Relaxed structures from a DFT study of the aqueous equilibrium [Cd(C6H4O2)(H2O)3] + C6H4O2²⁻ ⇌ [Cd(C6H4O2)2(H2O)2]²⁻ + H2O; ligand, in any protonation state: catecholate

They can include metastable forms and fragments. Learned potentials proposed many of the starting structures.

A dissolved species (12 C, 1 Cd, 8 H and 4 O atoms, charge -2, singlet), relaxed in B3LYP-D4 in a continuum of water:
25
pbc="F F F"
Cd -0.004 -0.031 0.024
O -2.07 0.41 -0.607
C -2.503 -0.502 -1.485
C -3.793 -0.432 -2.039
C -4.256 -1.383 -2.963
C -3.422 -2.433 -3.349
C -2.128 -2.527 -2.81
C -1.64 -1.588 -1.884
O -0.407 -1.685 -1.375
H -4.44 0.396 -1.73
H -5.267 -1.295 -3.373
H -3.766 -3.183 -4.067
H -1.466 -3.347 -3.106
O 0.817 -0.231 2.058
C 1.854 0.596 2.236
C 2.549 0.647 3.457
C 3.638 1.513 3.655
C 4.051 2.35 2.616
C 3.373 2.317 1.387
C 2.281 1.46 1.163
O 1.642 1.436 -0.012
H 2.218 -0.014 4.265
H 4.155 1.525 4.619
H 4.896 3.031 2.753
H 3.689 2.97 0.566

A dissolved species (12 C, 1 Cd, 12 H and 6 O atoms, charge -2, singlet), relaxed in B3LYP-D4 in a continuum of water:
31
pbc="F F F"
Cd 0.343 0.142 -0.578
O 1.848 1.421 -1.561
C 2.616 2.06 -0.672
C 3.646 2.925 -1.079
C 4.46 3.599 -0.152
C 4.249 3.411 1.215
C 3.225 2.552 1.648
C 2.395 1.865 0.743
O 1.423 1.053 1.161
H 3.804 3.066 -2.153
H 5.252 4.264 -0.507
H 4.873 3.927 1.951
H 3.052 2.399 2.719
O -1.817 0.171 -0.298
C -2.622 -0.833 0.066
C -3.698 -0.584 0.943
C -4.598 -1.586 1.335
C -4.432 -2.885 0.851
C -3.367 -3.162 -0.019
C -2.452 -2.175 -0.432
O -1.439 -2.489 -1.255
H -3.818 0.438 1.318
H -5.419 -1.344 2.016
H -5.12 -3.683 1.144
H -3.224 -4.176 -0.406
O 0.813 -2.149 -0.09
O -0.28 -0.769 -2.791
H 0.739 -2.312 0.862
H -0.083 -2.429 -0.498
H -0.822 -1.464 -2.281
H 0.452 -1.255 -3.198

A dissolved species (12 C, 1 Cd, 10 H and 5 O atoms, charge -2, singlet), relaxed in B3LYP-D4 in a continuum of water:
28
pbc="F F F"
Cd -1.698 -1.828 -1.625
O -2.231 0.565 1.059
C -1.131 -0.08 1.58
C -0.23 0.634 2.371
C 0.897 0.013 2.926
C 1.118 -1.344 2.671
C 0.218 -2.068 1.882
C -0.935 -1.471 1.321
O -1.799 -2.169 0.591
H -0.419 1.698 2.538
H 1.594 0.588 3.541
H 1.996 -1.846 3.087
H 0.388 -3.13 1.683
O 0.438 -1.31 -1.905
C 0.651 -0.01 -1.694
C 1.954 0.519 -1.644
C 2.193 1.882 -1.411
C 1.117 2.753 -1.227
C -0.193 2.251 -1.275
C -0.455 0.891 -1.5
O -1.715 0.418 -1.5
H 2.793 -0.17 -1.785
H 3.221 2.254 -1.375
H 1.287 3.818 -1.045
H -1.047 2.919 -1.125
O -2.995 -3.182 -2.622
H -2.18 0.499 0.054
H -2.835 -3.095 -3.573

A dissolved species (12 C, 1 Cd, 12 H and 6 O atoms, charge -2, singlet), relaxed in B3LYP-D4 in a continuum of water:
31
pbc="F F F"
Cd -0.184 0.188 0.343
O -2.142 -0.853 0.614
C -2.885 -0.248 1.543
C -4.169 -0.714 1.879
C -4.957 -0.082 2.856
C -4.463 1.042 3.52
C -3.183 1.528 3.204
C -2.374 0.915 2.231
O -1.158 1.383 1.937
H -4.548 -1.596 1.353
H -5.951 -0.475 3.089
H -5.063 1.547 4.283
H -2.787 2.41 3.719
O 0.66 -1.123 -1.183
C 1.779 -1.087 -1.908
C 1.997 -2.078 -2.89
C 3.147 -2.109 -3.69
C 4.129 -1.129 -3.522
C 3.939 -0.133 -2.555
C 2.794 -0.078 -1.738
O 2.657 0.9 -0.825
H 1.222 -2.842 -3.015
H 3.269 -2.899 -4.437
H 5.035 -1.134 -4.134
H 4.697 0.644 -2.41
O 0.409 2.101 -1.011
O 1.946 0.074 1.486
H 2.035 0.8 2.122
H 0.426 2.904 -0.469
H 2.359 0.411 0.61
H 1.365 1.732 -1.003

A dissolved species with 12 outer waters (12 C, 1 Cd, 32 H and 16 O atoms, charge -2, singlet), relaxed in B3LYP-D4 in a continuum of water:
61
pbc="F F F"
Cd 0.356 0.719 -0.311
O -1.794 0.642 -0.774
C -2.037 -0.073 -1.888
C -3.337 -0.216 -2.393
C -3.589 -0.981 -3.541
C -2.531 -1.615 -4.198
C -1.224 -1.484 -3.706
C -0.954 -0.722 -2.559
O 0.294 -0.621 -2.058
H -4.155 0.282 -1.865
H -4.612 -1.079 -3.915
H -2.715 -2.215 -5.093
H -0.391 -1.98 -4.209
O 1.312 0.229 1.61
C 2.135 1.212 2.019
C 2.909 1.083 3.182
C 3.761 2.113 3.604
C 3.848 3.293 2.86
C 3.082 3.438 1.694
C 2.225 2.419 1.258
O 1.482 2.559 0.138
H 2.831 0.155 3.755
H 4.353 1.988 4.514
H 4.509 4.103 3.18
H 3.14 4.356 1.101
O -2.694 -0.697 1.362
H -2.354 -0.173 0.586
H -1.973 -0.649 2.041
O -0.432 4.387 0.46
H 0.305 3.728 0.315
H -0.238 5.118 -0.144
O 2.392 -1.725 -3.387
H 2.188 -2.676 -3.268
H 1.629 -1.276 -2.943
O 1.518 -4.393 -2.739
H 0.824 -4.667 -3.358
H 1.034 -3.978 -1.981
O -0.696 -0.525 3.227
H -0.436 -1.445 3.454
H 0.059 -0.202 2.665
O 1.924 -2.385 1.552
H 1.78 -1.403 1.606
H 1.415 -2.649 0.749
O 0.412 -2.969 -0.688
H -0.537 -3.059 -0.429
H 0.442 -2.103 -1.171
O -2.279 -3.039 -0.037
H -2.697 -2.83 -0.887
H -2.446 -2.234 0.516
O -2.799 3.038 -0.155
H -2.458 2.158 -0.466
H -1.986 3.55 0.063
O -4 1.779 2.039
H -3.594 2.305 1.31
H -3.633 0.881 1.898
O 2.863 3.065 -2.096
H 3.252 3.945 -1.998
H 2.362 2.912 -1.249
O 0.256 -3.152 3.551
H 0.923 -2.94 2.844
H 0.777 -3.302 4.354

A dissolved species with 12 outer waters (12 C, 1 Cd, 36 H and 18 O atoms, charge -2, singlet), relaxed in B3LYP-D4 in a continuum of water:
67
pbc="F F F"
Cd -0.275 0.12 -0.083
O -2.37 -0.508 0.571
C -3.006 0.553 1.1
C -4.406 0.639 1.139
C -5.05 1.751 1.703
C -4.292 2.798 2.234
C -2.891 2.731 2.201
C -2.228 1.626 1.646
O -0.887 1.537 1.616
H -4.99 -0.185 0.72
H -6.143 1.792 1.724
H -4.784 3.669 2.676
H -2.288 3.543 2.617
O 0.184 -1.323 -1.738
C 1.243 -0.957 -2.477
C 1.674 -1.73 -3.568
C 2.78 -1.352 -4.343
C 3.477 -0.181 -4.034
C 3.063 0.605 -2.949
C 1.96 0.243 -2.161
O 1.57 0.999 -1.117
H 1.121 -2.644 -3.803
H 3.089 -1.975 -5.187
H 4.34 0.126 -4.632
H 3.599 1.524 -2.694
O -1.551 1.69 -1.655
O 1.311 -0.968 1.482
H 0.891 -0.758 2.352
H -2.3 2.054 -1.16
H 2.089 -0.36 1.4
H -0.901 2.428 -1.719
O -1.913 -2.236 2.507
H -2.75 -2.335 2.985
H -2.11 -1.585 1.766
O 3.267 0.825 0.873
H 2.666 0.971 0.081
H 3.18 1.649 1.41
O -0.251 -0.21 3.589
H -0.874 -0.941 3.379
H -0.496 0.5 2.936
O 0.631 3.368 -1.566
H 1.073 3.843 -2.283
H 1.11 2.484 -1.46
O 2.834 3.131 2.323
H 3.461 3.844 2.13
H 1.975 3.419 1.905
O 0.282 -3.857 -0.901
H 0.965 -3.826 -0.194
H 0.235 -2.917 -1.235
O -3.607 -2.427 -0.807
H -3.138 -3.193 -0.408
H -3.224 -1.654 -0.304
O 0.462 3.771 1.204
H -0.078 2.945 1.386
H 0.563 3.776 0.228
O -1.992 -4.31 0.55
H -1.917 -3.681 1.3
H -1.168 -4.161 0.02
O -2.092 -1.864 -3.099
H -1.234 -1.659 -2.645
H -2.69 -2.093 -2.351
O 5.713 0.364 -0.274
H 4.85 0.544 0.178
H 6.342 0.223 0.449
O 2.141 -3.541 1.162
H 1.902 -4.042 1.956
H 1.85 -2.612 1.348
